DFT results

Q: What does DFT-HSE06 give for S5Se2Sn3TaTe (space group Pm, monoclinic)?
A: The density of states N(E) averaged over approximately E_F ± 0.4 eV is 0.152 states/eV per atom.

Task: estimate the PET-MAD-S 1.6 (machine-learned potential) result for Au4Ca3Li4Y (space group Cm, monoclinic).
Answer: mean atomic volume 21.6 Å3/atom

Task: estimate the M06-SX result for Al3Pt (space group P-3m1, trigonal).
Answer: computed bandgap 0.00 eV

Task: estimate the DFT-r2SCAN result for HfSi2Ta (space group P4/mmm, tetragonal) (in the HfTaAl2 lattice) (remark: doubtful).
Answer: mean Fermi velocity ⟨v_F⟩ 5.339 10⁵ m/s